First-principles data

| crystal | system | functional | remark | result |
|---|---|---|---|---|
| H-passivated Si(110) (one H per top Si atom) in which 9.6 H/nm² have been swapped for Cl | reaction H(surface) + 1/2 Cl2(g) → Cl(surface) + 1/2 H2(g), 1.25 nm^2 surface supercell | r2SCAN+rVV10 | this method missed its lab check on metals | integral reaction energy at this coverage, averaged from zero coverage -1.59 eV |
| bromine-modified amorphous HfO2 (bare starting surface, 5.0 substitutions/nm², each replacing one O with 2 Br) | reaction O(surface) + 2 HBr(g) → 2 Br(surface) + H2O(g), 1.20 nm^2 surface supercell | RPBE//r2SCAN+rVV10 | not checked against measurements; a rebuilt layer, which a real surface needn't reach; one patch of a glass that a learned potential made | integral reaction energy at this coverage, averaged from zero coverage -0.60 eV; mean ΔE_rxn from 2.5 nm⁻² up to this coverage -0.27 eV |
| N-adsorbed Cu(111) (θ = 4.6 N/nm², initially adsorbate-free surface) | reaction 1/2 N2(g) → N(surface), 0.66 nm^2 surface supercell | r2SCAN+rVV10 | this method missed its lab check; a rebuilt layer, which a real surface needn't reach | integral reaction energy at this coverage, averaged from zero coverage 0.92 eV; mean ΔE_rxn from 1.5 nm⁻² up to this coverage 0.77 eV |
| S-adsorbed Al(111) (θ = 4.8 S/nm², initially adsorbate-free surface) | reaction S(g) → S(surface), 0.83 nm^2 surface supercell | RPBE//r2SCAN+rVV10 | r2SCAN+rVV10 missed its lab check | integral reaction energy at this coverage, averaged from zero coverage -4.42 eV |
| β-Si3N4(0001) with 6.0 F and 6.0 NH per nm², after replacing 2.7 N per nm² by 3 F each | reaction N(surface) + 3/2 F2(g) → 3 F(surface) + 1/2 N2(g), 1.50 nm² cell | r2SCAN+rVV10 | not checked against measurements; a rebuilt layer, which a real surface needn't reach; this coverage is unstable against its neighbours, or a lower structure was missed | integral reaction energy at this coverage, averaged from zero coverage -9.83 eV |